AlBP2 (space group R3m, no. 160) was studied in TASK, where its computed energy band gap equals 1.33 eV.
BiSeO (space group I4/mmm, no. 139) was studied in rSCAN, where its computed energy band gap equals 0.62 eV.
Within MS1, InCuO (space group P21/m) (at 4.5 GPa) is found to have a computed energy band gap of 0.00 eV.
CoAg4Al3 (space group R3m) (no spin) was studied in N12, where its computed energy band gap equals 0.00 eV.
Co3Pd2 (space group R-3m) (spins alternating (11-20) planes) was studied in r2SCAN meta-GGA, where its computed energy band gap equals 0.00 eV.
Within HSE12, ZrBi (space group P213, no. 198) is found to have a computed energy band gap of 0.00 eV.
TaW2Ti4Cr2 (space group C2/m, no. 12) was studied in HSE06 hybrid DFT, where its computed energy band gap equals 0.00 eV.
Within r2SCAN meta-GGA, KAgH3 (space group I4/mmm, no. 139) is found to have a computed energy band gap of 0.39 eV.